{"compound": "MgGeTe2", "space_group": "R-3m", "method": "r²SCAN+rVV10", "mean net atomic charge of Mg from Bader analysis [e]": 1.62, "mean net atomic charge of Ge from Bader analysis [e]": 0.53, "mean net atomic charge of Te from Bader analysis [e]": -1.08}
{"compound": "Mg-Pd-Al compound Mg16PdAl12", "space_group": "R3m", "method": "r2SCAN", "mean net atomic charge of Mg from Bader analysis [e]": 1.39, "mean net atomic charge of Pd from Bader analysis [e]": -1.89, "mean net atomic charge of Al from Bader analysis [e]": -1.70}
{"compound": "Sc-Ag-Zn compound ScAg7Zn5", "space_group": "Imm2", "method": "r2SCAN", "mean net atomic charge of Sc from Bader analysis [e]": 1.62, "mean net atomic charge of Ag from Bader analysis [e]": -0.32, "mean net atomic charge of Zn from Bader analysis [e]": 0.12}
{"compound": "silver lead zinc chloride AgPbZnCl5", "space_group": "C2/c", "method": "r²SCAN+rVV10", "mean net atomic charge of Ag from Bader analysis [e]": 0.63, "mean net atomic charge of Pb from Bader analysis [e]": 1.35, "mean net atomic charge of Zn from Bader analysis [e]": 1.17, "mean net atomic charge of Cl from Bader analysis [e]": -0.63}
{"compound": "ruthenium niobium oxide RuNbO4", "space_group": "I4_1md", "method": "r2SCAN", "mean net atomic charge of Ru from Bader analysis [e]": 1.65, "mean net atomic charge of Nb from Bader analysis [e]": 2.78, "mean net atomic charge of O from Bader analysis [e]": -1.11}
{"compound": "Pd-Cu-Ag compound Pd4Cu3Ag", "space_group": "P4/mmm", "method": "r2SCAN", "mean net atomic charge of Pd from Bader analysis [e]": -0.22, "mean net atomic charge of Cu from Bader analysis [e]": 0.26, "mean net atomic charge of Ag from Bader analysis [e]": 0.10}
{"compound": "Hf-Cu compound Hf3Cu5", "space_group": "P4/mmm", "method": "r2SCAN", "mean net atomic charge of Hf from Bader analysis [e]": 1.37, "mean net atomic charge of Cu from Bader analysis [e]": -0.82}
{"compound": "Rb2GeTeSeS", "space_group": "C2/m", "method": "r²SCAN+rVV10", "mean net atomic charge of Rb from Bader analysis [e]": 0.81, "mean net atomic charge of Ge from Bader analysis [e]": 1.02, "mean net atomic charge of Te from Bader analysis [e]": -0.73, "mean net atomic charge of Se from Bader analysis [e]": -0.96, "mean net atomic charge of S from Bader analysis [e]": -0.95}
{"compound": "Fe-Pd-Au compound Fe6Pd12Au", "space_group": "R-3", "method": "r2SCAN", "mean net atomic charge of Fe from Bader analysis [e]": 0.68, "mean net atomic charge of Pd from Bader analysis [e]": -0.32, "mean net atomic charge of Au from Bader analysis [e]": -0.22}
{"compound": "Ag-Al compound AgAl4", "space_group": "I4/m", "method": "r2SCAN", "mean net atomic charge of Ag from Bader analysis [e]": -1.06, "mean net atomic charge of Al from Bader analysis [e]": 0.26}
{"compound": "Ti4CrFe3", "space_group": "P4/mmm", "method": "r2SCAN", "mean net atomic charge of Ti from Bader analysis [e]": 1.22, "mean net atomic charge of Cr from Bader analysis [e]": -0.85, "mean net atomic charge of Fe from Bader analysis [e]": -1.34}
{"compound": "scandium rhodium sulfide Sc7Rh2S2", "space_group": "Imm2", "method": "r2SCAN", "mean net atomic charge of Sc from Bader analysis [e]": 1.34, "mean net atomic charge of Rh from Bader analysis [e]": -3.00, "mean net atomic charge of S from Bader analysis [e]": -1.69}